Simulation summary

We ran PBEsol ΔSCF on r2SCAN geometries on Sc on Ga's site in InGaZnO4 (space group P2/m) (Ga and Zn ordered in rows, charge 0, atom: O with 1 Ga at 1.87 Å, 2 Zn at 1.97 to 2.33 Å and 1 Sc at 2.01 Å, 2.0 Å from the defect) (remark: such values missed their lab check) and found that its core-level O 1s binding-energy shift (relative to the same site in the perfect crystal) is -0.25 eV and its core-level O 1s binding-energy shift (relative to the mean over O's sites in the perfect crystal) is 0.01 eV.

We ran r2SCAN ΔSCF on r2SCAN+rVV10 geometries on an O atom (in C10H11HfO; bonded to H and Hf; accepting an H bond from O, donating an H bond to O) of the adsorbed product of the step O-Hf(C5H5)2Cl* + H2O → O-Hf(C5H5)2(OH)* + HCl (earlier: HfCp2Cl2 binds at O-H and loses Cl as HCl) on α-cristobalite SiO2(101) with 4.9 single silanols per nm² (coverage 0.61 per nm²) (remark: not checked against measurements; the product may have lower forms) and found that its core-level O 1s binding-energy shift (relative to O bonded to 2 H in gaseous H2O) is -3.04 eV, its initial-state part of the O 1s shift (relative to O bonded to 2 H in gaseous H2O) is -0.10 eV and its final-state (screening) part of the O 1s shift (relative to O bonded to 2 H in gaseous H2O) is -2.94 eV.

We ran HSE06 ΔSCF on an O atom (bonded to 2 Si at 1.59 to 1.62 Å with an angle of 144°; 1.7 Å from the defect's centre; 0.2 Å into the amorphous SiO2 from the interface) at a regular Si-Si bond with added Cl (charge -1; 1.1 Å into the Si from the interface) in a stack of SiO2 on Si(001) (model 2) (remark: atoms' shifts narrowly missed their lab check; one small model of the interface; the passivant doesn't stay bonded at the defect) and found that its core-level O 1s binding-energy shift (relative to the mean line inside the amorphous SiO2 without the defect) is -1.30 eV.